Zr8Co2NiPt (space group P422)
functional: PBEsol
elastic constant C33: 183.5 GPa
elastic constant C44: 29.61 GPa
Poisson's ratio ν_H in the Hill approximation: 0.400
longitudinal wave velocity of the polycrystalline aggregate: 4.560 km/s
isotropic aggregate V_S: 1.866 km/s
elastic Debye temperature θ_D: 239.2 K

LuCoIrGe2 (space group I-4m2)
functional: r2SCAN
elastic constant C33: 271.4 GPa
elastic constant C44: 77.05 GPa
Poisson's ratio ν_H in the Hill approximation: 0.291
longitudinal wave velocity of the polycrystalline aggregate: 4.726 km/s
isotropic aggregate V_S: 2.564 km/s
elastic Debye temperature θ_D: 336.6 K

ScTiCu (space group P4/nmm)
functional: PBEsol
elastic constant C33: 140.2 GPa
elastic constant C44: 55.61 GPa
intraband plasma frequency ω_p (isotropic average): 3.797 eV
in-plane Drude plasma frequency: 4.252 eV
bare c-axis plasma frequency ω_p,c: 2.663 eV
direction-averaged ρλ: 9.778 10⁻¹⁶ Ω m²

LaAuZnGa2 (space group I-4m2)
functional: HSE06
elastic constant C33: 138.7 GPa
elastic constant C44: 56.47 GPa
Poisson's ratio ν_H in the Hill approximation: 0.261
longitudinal wave velocity of the polycrystalline aggregate: 4.157 km/s
isotropic aggregate V_S: 2.364 km/s
elastic Debye temperature θ_D: 286.5 K

Zr2IrCo3 (space group R-3m)
functional: PBEsol
elastic constant C33: 382.6 GPa
elastic constant C44: 106.5 GPa
Poisson's ratio ν_H in the Hill approximation: 0.294
longitudinal wave velocity of the polycrystalline aggregate: 5.817 km/s
isotropic aggregate V_S: 3.144 km/s
elastic Debye temperature θ_D: 433.5 K

CaYCo2Ge2 (space group P-3m1)
functional: HSEsol
elastic constant C33: 91.84 GPa
elastic constant C44: 47.96 GPa
Poisson's ratio ν_H in the Hill approximation: 0.302
longitudinal wave velocity of the polycrystalline aggregate: 4.960 km/s
isotropic aggregate V_S: 2.640 km/s
elastic Debye temperature θ_D: 334.7 K

TiSiO4 (space group I-4m2)
functional: PBEsol+U
elastic constant C33: 301.3 GPa
elastic constant C44: 84.54 GPa
Poisson's ratio ν_H in the Hill approximation: 0.310
longitudinal wave velocity of the polycrystalline aggregate: 9.383 km/s
isotropic aggregate V_S: 4.923 km/s
elastic Debye temperature θ_D: 754.4 K

Nb2Pt (space group I4/mcm)
functional: HSE06
elastic constant C33: 467.1 GPa
elastic constant C44: 110.4 GPa
Poisson's ratio ν_H in the Hill approximation: 0.304
longitudinal wave velocity of the polycrystalline aggregate: 5.566 km/s
isotropic aggregate V_S: 2.953 km/s
elastic Debye temperature θ_D: 378.4 K